Computed values

When Cs2LaPrSe4 in P2/m is calculated with r2SCAN+rVV10, the average volume of cesium atoms by Bader partitioning is 38.8 Å^3, the average volume of lanthanum atoms by Bader partitioning is 22.5 Å^3, the average volume of praseodymium atoms by Bader partitioning is 21.2 Å^3 and the average volume of selenium atoms by Bader partitioning is 40.2 Å^3.
We ran r2SCAN+rVV10 on La4Bi2AsSe in P2/m and found that its average volume of lanthanum atoms by Bader partitioning is 24.2 Å^3, its average volume of bismuth atoms by Bader partitioning is 44.8 Å^3, its average volume of arsenic atoms by Bader partitioning is 37.2 Å^3 and its average volume of selenium atoms by Bader partitioning is 35.4 Å^3.
When CrRh2Pd in P4/mmm is calculated with DFT (r2SCAN), the average volume of chromium atoms by Bader partitioning is 9.8 Å^3, the average volume of rhodium atoms by Bader partitioning is 15.4 Å^3 and the average volume of palladium atoms by Bader partitioning is 14.7 Å^3.
When LaAg2TeO6 in P21/c is calculated with DFT (r2SCAN), the average volume of silver atoms by Bader partitioning is 16.6 Å^3, the average volume of lanthanum atoms by Bader partitioning is 18.4 Å^3, the average volume of tellurium atoms by Bader partitioning is 8.5 Å^3 and the average volume of oxygen atoms by Bader partitioning is 12.8 Å^3.